{"compound": "zincblende SiGe", "system": "germanium divacancy (Vac_Ge–Vac_Ge), alloy with ordered site occupancy, spin-only moment 1 μ_B at charge state -1, 0 μ_B at charge state -2", "method": "DD-r2SCAN", "remark": "the same atoms are lower as another defect; from an extrapolated curve; such barriers missed their lab check, and real ones can be far lower", "classical electron capture barrier at charge -1 from the configuration coordinate diagram [eV]": 0.04}
{"compound": "reaction Rh(CH2CHCHCH2)(Cp)* → Rh(CH2CHCHCH)(Cp)* + H* on Rh(111)", "method": "r2SCAN+rVV10//rev-vdW-DF2", "remark": "the same calculation in rev-vdW-DF2 missed its lab check; an adsorbate's ring lies on the surface, and has nearly left its metal; DFT didn't follow the whole path; the slab's lower magnetic state isn't used", "activation barrier relative to the adsorbed reactant [eV]": 0.57}
{"compound": "free-standing HfO2 slab (parent phase: monoclinic P21/c, orientation: (-101), cation layers: 8)", "system": "surface loading of 3 HCl for every 35 Å² of each face", "method": "r2SCAN+rVV10", "remark": "not checked against measurements", "interlayer relaxation between cation layers 1 and 2 relative to the bulk (numbered from the surface, averaged over both faces) [%]": -0.5, "interlayer relaxation between cation layers 2 and 3 relative to the bulk (numbered from the surface, averaged over both faces) [%]": 0.5, "interlayer relaxation between cation layers 3 and 4 relative to the bulk (numbered from the surface, averaged over both faces) [%]": 0.0}
{"compound": "gas-phase proton-transfer reaction HfF4 + H2O2 → Hf(OOH)F3 + HF", "method": "PBE0-D3(BJ)//ωB97X-D3(BJ)", "remark": "the same calculation in ωB97M-V missed its lab check on transition metals' reaction enthalpies", "enthalpy of reaction at 298 K [kJ/mol]": 30.6}
{"compound": "Ge(111) with a full monolayer of H in on-top sites", "system": "band of the Ge-H stretch of GeH bonded to three Ge (5 modes per cell) at the reacting site before the step Ge-H* + Hf(NMe2)4 → Ge-Hf(NMe2)3* + HNMe2, cell area 1.2 nm²", "method": "r2SCAN+rVV10", "mean harmonic wavenumber weighted by IR intensity [cm^-1]": 2046, "Morse-estimated fundamental ν01 [cm^-1]": 1964, "harmonic wavenumber ν̃ of the deuterated analogue (D instead of H) [cm^-1]": 1456}
{"compound": "diamond (C)", "system": "Mg–vacancy pair (Vac_C–Mg_C), charge -1, spin 3/2, about C2h symmetry, nucleus: C with 3 C at 1.49 to 1.51 Å and 1 Mg at 2.09 Å, with the most spin, mean of 4 alike", "method": "HSE06 hybrid DFT", "remark": "the ground state is unsure", "isotropic ¹³C hyperfine coupling constant [MHz]": 48.0, "¹³C anisotropic hyperfine parameter b (A∥ = a + 2b) [MHz]": 16.0, "spin-up minus spin-down electron count in the atom's Voronoi cell [electrons]": 0.420, "integrated s spin density inside the atomic PAW sphere [electrons]": 0.028, "integrated p spin density inside the atomic PAW sphere [electrons]": 0.261}
{"compound": "vanadium on Ti's site in free-standing monolayer TiS3", "method": "HSE06 hybrid DFT", "remark": "a hybrid suits the metal reservoir poorly; a lower bound, as the guest's own compounds aren't counted; not checked against measurements", "E_form of the neutral defect, Ti-rich, V reference: bcc bulk [eV]": 1.15, "E_form of the neutral defect, S-rich, V reference: bcc bulk [eV]": -3.34}
{"compound": "Zr on Al's site near the interface of amorphous ZrO2 on amorphous Al2O3", "system": "5.0 Å into the amorphous Al2O3 from interface 1, at a site bonded to 5 O", "method": "TASK", "remark": "one site in one model; shallow levels aren't counted", "stable charge state across the a-ZrO2 band gap [e]": 1}
{"compound": "B on a lattice site of the Σ5 (210) symmetric tilt boundary with [001] tilt axis in diamond-cubic Si", "system": "substituting for Si on the boundary plane, charge -1, one solute atom per 0.99 nm²", "method": "r2SCAN meta-GGA", "remark": "not checked against measurements; no finite-size charge correction", "segregation energy ΔE_seg from a bulk Si substitutional site (negative if bound) [eV]": 0.12}
{"compound": "hydrogenated amorphous carbon (a-C:H) with 36% H (modelled as C96H54)", "system": "reaction C=C + NH3 → C(NH2)-CH of one molecule with one C=C bond, at one 1.34 Å bond picked as typical, with the attacked C bonded to 1 H and 2 C, and the double bond's other C to 3 C at angles of 117° and 126° to the bond, at the transition state", "method": "r2SCAN+rVV10", "remark": "the glass is a bond-switching model", "net Bader charge of the carbon atom under attack [e]": 0.22, "Bader partial charge on the other double-bond C [e]": -0.20, "partial charge (Bader) on the molecule's N [e]": -1.11, "net Bader charge on the transferring H [e]": 0.44}
{"compound": "gaseous IrO2I", "system": "name: iododioxoiridium", "method": "binary-encounter-Bethe (BEB) theory on G0W0 levels//ωB97X-D3(BJ)", "remark": "not checked against measurements", "electron-impact ionisation rate coefficient for Maxwellian electrons at kT = 2 eV [m³/s]": 3.7e-16, "electron-impact ionisation rate coefficient for Maxwellian electrons at kT = 3 eV [m³/s]": 3e-15, "electron-impact ionisation rate coefficient for Maxwellian electrons at kT = 5 eV [m³/s]": 1.9e-14, "electron-impact ionisation rate coefficient for Maxwellian electrons at kT = 10 eV [m³/s]": 9.4e-14}
{"compound": "MoF5 adsorbed on Si-terminated tetragonal MoSi2(112) precovered with 6.5 CH3 per nm²", "system": "surface cell area 1.24 nm²", "method": "rev-vdW-DF2", "remark": "the surface itself rearranges; the layer rearranges into a higher form than its reference, and a lower one may exist; the layer has a lower arrangement that the search missed; may include a further rebuilding of the surface", "net charge of the adsorbed species by Bader analysis [e]": -1.95, "work function change upon adsorption, ΔΦ [eV]": 0.55, "ω_max of the adsorbate (harmonic) [cm^-1]": 599}
{"compound": "SiMe3Cl adsorbed on GaN(0001), with three F for every four top Ga atoms", "system": "non-dissociative adsorption, θ = 0.95 nm⁻²", "method": "r2SCAN+rVV10", "remark": "the slab has an unscreened polarization field; at best metastable, as a reacted form is lower in r2SCAN+rVV10; a bond of the surface opens", "net charge of the adsorbed species by Bader partitioning [e]": 0.37, "vacuum level shift upon adsorption [eV]": -0.66}
{"compound": "gaseous LaCl2(NEt2)", "system": "name: dichloro(diethylamido)lanthanum", "method": "r2SCAN-D4//ωB97X-D3(BJ)", "remark": "not checked against measurements", "first vertical ionization energy [eV]": 7.98, "adiabatic ionization potential [eV]": 7.20, "vertical EA [eV]": 0.94, "EA (adiabatic) [eV]": 1.01, "negative-ion vertical detachment energy [eV]": 1.10}
{"compound": "Ga replacing Hf near the interface of an amorphous HfO2 layer on amorphous InGa3Zn2O8", "system": "5.8 Å deep in the a-HfO2 layer measured from interface 2, bonded to 7 O", "method": "r2SCAN meta-GGA", "remark": "one site in one model; shallow levels aren't counted; includes a wider rearrangement of the stack", "stable charge state at the a-InGa3Zn2O8 VBM [e]": 1, "most stable charge state when EF lies at the CBM of a-InGa3Zn2O8 [e]": -1}
{"compound": "amorphous indium zinc oxide with an atomic In:Zn ratio of 5:1", "system": "O atom (of a hydroxyl; neighbours Zn at 2.04 Å (which has 4 O), In at 2.20 Å (6 O), Zn at 2.25 Å (4 O); H at 0.965 Å; 0.97 Å from the defect) at interstitial H (charge +1; as a hydroxyl; nearest metals Zn at 2.6 Å, In at 2.7 Å, Zn at 2.8 Å, In at 2.9 Å and In at 3.2 Å)", "method": "r2SCAN with half a core hole", "remark": "such values missed their lab check; a learned potential made the glass", "O K-edge XANES onset shift (same atom, with defect minus without) [eV]": 2.67, "O K-edge absorption centroid shift relative to the same atom without the defect [eV]": 1.35}